First-principles data

With DFT (r2SCAN), we obtain for a-Fe53P20Cr18Zr9 (remark: a learned potential made the glass) a harmonic cV at 500 K of 0.452 kJ/(kg K) and a harmonic cV at 600 K of 0.456 kJ/(kg K).